Compound & Symmetry & Method & Result \\
\hline
ScLi3Br4Cl2 & C2 & r2SCAN meta-GGA & n(Sc 3d) per atom summed over filled states 1.5; n(Br 4p) per atom summed over filled states 5.6; mean energy of the filled bromine 4p states measured from the valence band edge -1.30 eV; n(Cl 3p) per atom summed over filled states 5.6; mean energy of the filled chlorine 3p states measured from the valence band edge -2.22 eV \\
Ca3IrGe3 & Cmcm & r2SCAN meta-GGA & n(Ir 5d) per atom summed over filled states 8.3; EF-referenced center of mass of the occupied Ir 5d partial DOS -2.50 eV; n(Ge 4s) per atom summed over filled states 1.5; EF-referenced center of mass of the occupied Ge 4s partial DOS -8.60 eV; n(Ge 4p) per atom summed over filled states 3.5; EF-referenced center of mass of the occupied Ge 4p partial DOS -2.58 eV \\
NbFr2Br5Cl & I4mm & r²SCAN+rVV10 & n(Nb 4d) per atom summed over filled states 3.6; n(Br 4p) per atom summed over filled states 5.4; mean energy of the filled bromine 4p states measured from the valence band edge -2.96 eV; n(Cl 3p) per atom summed over filled states 5.4; mean energy of the filled chlorine 3p states measured from the valence band edge -4.02 eV \\
SrPbCdCl6 & P42nm & r²SCAN+rVV10 & n(Pb 6s) per atom summed over filled states 2.0; mean energy of the filled lead 6s states measured from the valence band edge -5.63 eV; n(Pb 6p) per atom summed over filled states 1.2; n(Cd 4d) per atom summed over filled states 10; mean energy of the filled cadmium 4d states measured from the valence band edge -6.84 eV; n(Cl 3p) per atom summed over filled states 5.7 \\
PdLa4Ge2 & I-42d & r2SCAN meta-GGA & n(Ge 4s) per atom summed over filled states 1.4; EF-referenced center of mass of the occupied Ge 4s partial DOS -7.79 eV; n(Ge 4p) per atom summed over filled states 3.0; EF-referenced center of mass of the occupied Ge 4p partial DOS -1.57 eV \\
GaRhCoTi & F-43m & r2SCAN meta-GGA & n(Ga 4s) per atom summed over filled states 1.2; EF-referenced center of mass of the occupied Ga 4s partial DOS -7.71 eV; n(Ga 4p) per atom summed over filled states 2.6; EF-referenced center of mass of the occupied Ga 4p partial DOS -3.71 eV \\
Mn4Cs3P12O36 & Cm & r²SCAN+U & n(O 2p) per atom summed over filled states 4.8; mean energy of the filled oxygen 2p states measured from the valence band edge -4.51 eV \\
Pd8InSi2 & C2/m & r2SCAN meta-GGA & n(Pd 4d) per atom summed over filled states 9.3; EF-referenced center of mass of the occupied Pd 4d partial DOS -3.06 eV; n(In 5s) per atom summed over filled states 1.2; EF-referenced center of mass of the occupied In 5s partial DOS -6.18 eV; n(In 5p) per atom summed over filled states 2.0; EF-referenced center of mass of the occupied In 5p partial DOS -3.39 eV \\
Ag4RhLa5 & P4/mmm & r2SCAN meta-GGA & n(La 5d) per atom summed over filled states 2.2; EF-referenced center of mass of the occupied La 5d partial DOS -1.86 eV; n(La 4f) per atom summed over filled states 0.2; EF-referenced center of mass of the occupied La 4f partial DOS -1.61 eV; n(Rh 4d) per atom summed over filled states 8.4; EF-referenced center of mass of the occupied Rh 4d partial DOS -2.27 eV \\
SnAg & P21/m & r2SCAN meta-GGA & n(Ag 4d) per atom summed over filled states 9.8; EF-referenced center of mass of the occupied Ag 4d partial DOS -5.15 eV; n(Sn 5s) per atom summed over filled states 1.7; EF-referenced center of mass of the occupied Sn 5s partial DOS -6.95 eV; n(Sn 5p) per atom summed over filled states 2.7; EF-referenced center of mass of the occupied Sn 5p partial DOS -3.17 eV \\
Gd2Be2GeSi & P-6m2 & r2SCAN meta-GGA & n(Ge 4p) per atom summed over filled states 2.9; EF-referenced center of mass of the occupied Ge 4p partial DOS -2.78 eV; n(Si 3p) per atom summed over filled states 2.9; EF-referenced center of mass of the occupied Si 3p partial DOS -2.75 eV \\
LaPdAs2 & Cmcm & r2SCAN meta-GGA & n(La 5d) per atom summed over filled states 2.0; n(La 4f) per atom summed over filled states 0.2; EF-referenced center of mass of the occupied La 4f partial DOS -1.70 eV; n(Pd 4d) per atom summed over filled states 9.2; EF-referenced center of mass of the occupied Pd 4d partial DOS -3.80 eV; n(As 4s) per atom summed over filled states 1.6 \\
Sc8NSe4S3 & R-3m & r2SCAN meta-GGA & n(S 3p) per atom summed over filled states 4.7; EF-referenced center of mass of the occupied S 3p partial DOS -5.81 eV \\
KLiNp2Br8 & P-1 & r²SCAN+U & n(K 3p) per atom summed over filled states 6.0; mean energy of the filled potassium 3p states measured from the valence band edge -12.84 eV; n(Np 6d) per atom summed over filled states 1.7; n(Np 5f) per atom summed over filled states 4.2; mean energy of the filled neptunium 5f states measured from the valence band edge -0.51 eV; n(Br 4p) per atom summed over filled states 5.4 \\
Sn2MnSr3O9 & P-3m1 & r²SCAN+U & n(Mn 3d) per atom summed over filled states 4.8; mean energy of the filled manganese 3d states measured from the valence band edge -3.95 eV; n(Sn 5s) per atom summed over filled states 0.5; mean energy of the filled tin 5s states measured from the valence band edge -7.06 eV; n(Sn 5p) per atom summed over filled states 0.9; mean energy of the filled tin 5p states measured from the valence band edge -4.23 eV \\
Pt2RhLa4 & C2/m & r2SCAN meta-GGA & n(Pt 5d) per atom summed over filled states 8.9; EF-referenced center of mass of the occupied Pt 5d partial DOS -3.74 eV \\
AuPdBa2P2 & P-6m2 & r²SCAN+rVV10 & n(Ba 5p) per atom summed over filled states 6.0; EF-referenced center of mass of the occupied Ba 5p partial DOS -13.27 eV; n(Pd 4d) per atom summed over filled states 9.4; EF-referenced center of mass of the occupied Pd 4d partial DOS -2.86 eV; n(Au 5d) per atom summed over filled states 9.6; EF-referenced center of mass of the occupied Au 5d partial DOS -4.92 eV \\
C3H3F3LiNO3S & P21/c & r²SCAN+rVV10 & n(C 2p) per atom summed over filled states 2.3; mean energy of the filled carbon 2p states measured from the valence band edge -4.28 eV; n(O 2p) per atom summed over filled states 4.9; mean energy of the filled oxygen 2p states measured from the valence band edge -2.51 eV; n(N 2p) per atom summed over filled states 3.6; mean energy of the filled nitrogen 2p states measured from the valence band edge -2.00 eV \\
Sn2CaBa3O6 & P-3m1 & r2SCAN meta-GGA & n(O 2p) per atom summed over filled states 5.2; mean energy of the filled oxygen 2p states measured from the valence band edge -2.27 eV \\
KPrP4O12 & C2/c & r2SCAN meta-GGA & n(K 3p) per atom summed over filled states 6.0; mean energy of the filled potassium 3p states measured from the valence band edge -11.12 eV; n(Pr 5d) per atom summed over filled states 1.1; mean energy of the filled praseodymium 5d states measured from the valence band edge -3.51 eV; n(P 3p) per atom summed over filled states 1.1; mean energy of the filled phosphorus 3p states measured from the valence band edge -5.68 eV \\
InZnPtNi & F-43m & r2SCAN meta-GGA & n(In 5s) per atom summed over filled states 1.3; EF-referenced center of mass of the occupied In 5s partial DOS -7.02 eV; n(In 5p) per atom summed over filled states 2.7; EF-referenced center of mass of the occupied In 5p partial DOS -4.22 eV \\
PtLa2 & Pnma & r2SCAN meta-GGA & n(La 5d) per atom summed over filled states 2.2; EF-referenced center of mass of the occupied La 5d partial DOS -1.86 eV; n(La 4f) per atom summed over filled states 0.2; EF-referenced center of mass of the occupied La 4f partial DOS -2.00 eV; n(Pt 5d) per atom summed over filled states 8.8; EF-referenced center of mass of the occupied Pt 5d partial DOS -3.50 eV \\
Zn2Cu15La2 & R-3m & r2SCAN meta-GGA & n(La 5d) per atom summed over filled states 2.6; EF-referenced center of mass of the occupied La 5d partial DOS -2.76 eV; n(La 4f) per atom summed over filled states 0.2; EF-referenced center of mass of the occupied La 4f partial DOS -2.36 eV; n(Cu 3d) per atom summed over filled states 9.8; EF-referenced center of mass of the occupied Cu 3d partial DOS -3.21 eV \\
Sr2Mg12Ag7 & P-6 & r2SCAN meta-GGA & n(Ag 4d) per atom summed over filled states 9.9; EF-referenced center of mass of the occupied Ag 4d partial DOS -5.34 eV \\
PdNiYGe2 & I-4m2 & r2SCAN meta-GGA & n(Ge 4s) per atom summed over filled states 1.4; EF-referenced center of mass of the occupied Ge 4s partial DOS -9.40 eV; n(Ge 4p) per atom summed over filled states 3.0; EF-referenced center of mass of the occupied Ge 4p partial DOS -3.59 eV \\
BiTi8 & I4/mmm & r2SCAN meta-GGA & n(Ti 3d) per atom summed over filled states 2.9; EF-referenced center of mass of the occupied Ti 3d partial DOS -1.15 eV; n(Bi 6s) per atom summed over filled states 1.7; EF-referenced center of mass of the occupied Bi 6s partial DOS -11.97 eV; n(Bi 6p) per atom summed over filled states 3.9; EF-referenced center of mass of the occupied Bi 6p partial DOS -3.76 eV \\
Au13Si2 & P-1 & r2SCAN meta-GGA & n(Au 5d) per atom summed over filled states 9.7; EF-referenced center of mass of the occupied Au 5d partial DOS -4.51 eV; n(Si 3p) per atom summed over filled states 3.0; EF-referenced center of mass of the occupied Si 3p partial DOS -4.70 eV \\
V3CAs & Cmcm & r2SCAN meta-GGA & n(V 3d) per atom summed over filled states 4.0; EF-referenced center of mass of the occupied V 3d partial DOS -2.55 eV; n(C 2p) per atom summed over filled states 3.3; EF-referenced center of mass of the occupied C 2p partial DOS -4.65 eV; n(As 4s) per atom summed over filled states 1.5; EF-referenced center of mass of the occupied As 4s partial DOS -12.61 eV \\
GaCdPS & R3m & r2SCAN meta-GGA & n(Cd 4d) per atom summed over filled states 10; mean energy of the filled cadmium 4d states measured from the valence band edge -8.07 eV; n(Ga 4s) per atom summed over filled states 1.0; mean energy of the filled gallium 4s states measured from the valence band edge -6.99 eV; n(Ga 4p) per atom summed over filled states 1.8; n(P 3p) per atom summed over filled states 3.9 \\
YAg3P2S8 & C2/c & r2SCAN meta-GGA & n(Ag 4d) per atom summed over filled states 9.9; mean energy of the filled silver 4d states measured from the valence band edge -3.06 eV; n(Y 4d) per atom summed over filled states 1.7; n(P 3p) per atom summed over filled states 2.8; n(S 3p) per atom summed over filled states 4.6; mean energy of the filled sulfur 3p states measured from the valence band edge -2.92 eV \\
Au3V12Ge & Pmmm & r2SCAN meta-GGA & n(Ge 4p) per atom summed over filled states 3.3; EF-referenced center of mass of the occupied Ge 4p partial DOS -3.71 eV \\
Cu10LaBa & Pmmm & r2SCAN meta-GGA & n(Cu 3d) per atom summed over filled states 9.8; EF-referenced center of mass of the occupied Cu 3d partial DOS -3.12 eV \\